First-principles data

- Zr3BiTe (space group P4/nmm, No. 129): r2SCAN+rVV10 shear modulus of elasticity 34 GPa, Young's modulus 82 GPa
- 4H-BaSrMn2O6: r2SCAN+U shear modulus of elasticity 78 GPa, Young's modulus 196 GPa
- AgCdCr4Se8 (space group F-43m, No. 216): r2SCAN meta-GGA shear modulus of elasticity 18 GPa, Young's modulus 50 GPa
- Sn4SbSe7 (space group Cm): r2SCAN+rVV10 shear modulus of elasticity 17 GPa, Young's modulus 44 GPa